Calculated properties

Hf4ZrSc3Si4Ge4 (Cm) / PBEsol / D_calc: 7.940 g/cc / mean nearest-neighbor separation: 2.605 Å / unit-cell edge length a: 10.56 Å / unit-cell parameter b: 7.496 Å / unit-cell edge length c: 7.098 Å / conventional-cell β: 90.12 degrees